Computed values

HSE06 gives $\mathrm{H_{i}}$–$\mathrm{Mg_{Si}}$ in α-quartz SiO$_{2}$ (P3$_{2}$21) (M$_{tot}$ = 1 μ_B at q = +2, M$_{tot}$ = 0 μ_B at q = +1) (remark: it has rearranged away from the named sites; the same atoms are lower as another defect; from an extrapolated curve; such barriers missed their lab check, and real ones can be far lower) a Marcus barrier height for hole trapping at the defect with charge +1 of 0.18 eV.
HISS gives a vacancy of Ga in wurtzite GaN (P63mc) (net spin 0 μB at charge +1 and 1 μB at charge 0, in a metastable form at charge 0) (remark: the spin is unsure; may be a broken-symmetry spin state; other motions may carry the capture; such barriers missed their lab check, and real ones can be far lower) a Marcus activation energy for electron capture by the defect in charge state +1 of 1.45 eV.
HSE06 predicts that $\mathrm{V_{O}}$–$\mathrm{Sn_{Hf}}$ in monoclinic HfO$_{2}$ (P2$_{1}$/c) (3-fold Hf-coordinated O site, mean distance 2.08 Å, total magnetic moment 0 μB for q = +2 and 1 μB for q = +1, metastable configuration for q = +2) (remark: one charge is never the lowest (negative U); such barriers missed their lab check, and real ones can be far lower) has a Marcus activation energy for electron capture by the defect in charge state +2 of 0.19 eV.
HSE06 predicts that a vacancy of Si in Si2N2O (Cmc21) (net spin 0 μB at charge -2 and 1 μB at charge -3, in a metastable form at charge -3) (remark: a lower electronic state was found; other motions may carry the capture; the carrier changes its orbital on the way; one vibration describes it poorly; such barriers missed their lab check, and real ones can be far lower) has a Marcus barrier height for hole trapping at the defect with charge -3 of 0.08 eV.
DD-r2SCAN predicts that the $\mathrm{W_{Hf}}$ defect in ordered Hf$_{0.5}$Zr$_{0.5}$O$_{2}$ (Pc) (M$_{tot}$ = 2 μ_B at q = 0, M$_{tot}$ = 3 μ_B at q = -1) (remark: the host also self-traps holes; from an extrapolated curve; such barriers missed their lab check, and real ones can be far lower) has a Marcus barrier height for hole trapping at the defect with charge -1 of 2.43 eV.
HISS predicts that interstitial Mn in diamond cubic Si (Fd-3m) (net spin 5 μB at charge +2 and 4 μB at charge +1) (remark: the carrier changes its orbital on the way; such barriers missed their lab check, and real ones can be far lower) has a Marcus activation energy for electron capture by the defect in charge state +2 of 1.47 eV, a classical h⁺ capture barrier (CCD curve crossing, q$_{initial}$ = +1) of 0.66 eV and a Marcus barrier height for hole trapping at the defect with charge +1 of 0.78 eV.
r2SCAN predicts that the $\mathrm{Be_{In}}$ defect in bixbyite In$_{2}$O$_{3}$ (Ia-3) (In site, CN = 6 (O), d$_{avg}$ = 2.19 Å, M = 2 μB (q = +1), 1 μB (q = 0)) (remark: the same atoms are lower as another defect; from an extrapolated curve; such barriers missed their lab check, and real ones can be far lower) has a Marcus activation energy for electron capture by the defect in charge state +1 of 0.27 eV.
DD-r2SCAN predicts that the $\mathrm{Si_{i}}$ defect in 4H-SiC (μ$_{tot}$(q = +4) = 0 μB, μ$_{tot}$(q = +3) = 1 μB, q = +3 in a metastable atomic configuration) (remark: one charge is never the lowest (negative U); an unsure charge correction; such barriers missed their lab check, and real ones can be far lower) has a Marcus activation energy for electron capture by the defect in charge state +4 of 1.07 eV, a classical h⁺ capture barrier (CCD curve crossing, q$_{initial}$ = +3) of 0.88 eV and a Marcus barrier height for hole trapping at the defect with charge +3 of 1.82 eV.
HSE06 gives the $\mathrm{Ir_{Si}}$ defect in beta-Si$_{3}$N$_{4}$ (M$_{tot}$ = 2 μ_B at q = -1, M$_{tot}$ = 1 μ_B at q = -2) (remark: the spin is unsure; the carrier changes its orbital on the way; such barriers missed their lab check, and real ones can be far lower) a Marcus activation energy for electron capture by the defect in charge state -1 of 0.29 eV.
r2SCAN gives interstitial Rh in α-Al2O3 (R-3c) (net spin 0 μB at charge +3 and 1 μB at charge +2, in a metastable form at charge +2) (remark: such barriers missed their lab check, and real ones can be far lower) a Marcus activation energy for electron capture by the defect in charge state +3 of 1.19 eV, a classical h⁺ capture barrier (CCD curve crossing, q$_{initial}$ = +2) of 0.46 eV and a Marcus barrier height for hole trapping at the defect with charge +2 of 0.36 eV.
HSE06 gives interstitial Mn in diamond-cubic Ge (Fd-3m) (net spin 5 μB at charge +2 and 4 μB at charge +1) (remark: such barriers missed their lab check, and real ones can be far lower) a Marcus activation energy for electron capture by the defect in charge state +2 of 0.20 eV, a classical h⁺ capture barrier (CCD curve crossing, q$_{initial}$ = +1) of 0.43 eV and a Marcus barrier height for hole trapping at the defect with charge +1 of 0.50 eV.
HISS predicts that S on O's site in monoclinic ZrO2 (P21/c) (on the O site with 3 Zr neighbours at a mean 2.09 Å, net spin 0 μB at charge +6 and 1 μB at charge +5, in a metastable form at charge +5) (remark: it has rearranged away from the named sites; one charge is never the lowest (negative U); an unsure charge correction; such barriers missed their lab check, and real ones can be far lower) has a Marcus activation energy for electron capture by the defect in charge state +6 of 0.05 eV.
HSE06 gives a vacancy of Zn in InGaZnO4 (P2/m) (with its cations ordered, net spin 0 μB at charge 0 and 1 μB at charge -1, in a metastable form at charge 0) (remark: one charge is never the lowest (negative U); may be a broken-symmetry spin state; the carrier changes its orbital on the way; from an extrapolated curve; such barriers missed their lab check, and real ones can be far lower) a Marcus activation energy for electron capture by the defect in charge state 0 of 0.51 eV, a classical h⁺ capture barrier (CCD curve crossing, q$_{initial}$ = -1) of 0.01 eV and a Marcus barrier height for hole trapping at the defect with charge -1 of 0.01 eV.
r2SCAN gives $\mathrm{H_{i}}$–$\mathrm{V_{O}}$ in β-Ga$_{2}$O$_{3}$ (C2/m) (3-fold Ga-coordinated O site, mean distance 1.91 Å, total magnetic moment 1 μB for q = +2 and 0 μB for q = +1, metastable configuration for q = +1) (remark: one charge is never the lowest (negative U); the pair isn't bound at some charges; the host also self-traps holes; such barriers missed their lab check, and real ones can be far lower) a Marcus barrier height for hole trapping at the defect with charge +1 of 0.00 eV.
HISS predicts that B on Ge's site next to a vacancy of Si in zinc-blende SiGe (F-43m) (an ordered alloy, net spin 1 μB at charge 0 and 2 μB at charge -1) (remark: the spin is unsure; the carrier changes its orbital on the way; such barriers missed their lab check, and real ones can be far lower) has a Marcus activation energy for electron capture by the defect in charge state 0 of 0.67 eV and a Marcus barrier height for hole trapping at the defect with charge -1 of 0.30 eV.